Computed values

Calculations on Ga2Zn2Sc (I4/mmm) with HSE06 hybrid DFT yield a density of states within about 0.4 eV of the Fermi level of 0.200 states/eV per atom.